Simulation summary

At the MACE-MPA-0 (machine-learned potential) level, GeSi2O6 [C222, #21] (pressurized to 3 GPa) shows a volume per atom of 14.5 Å³/atom.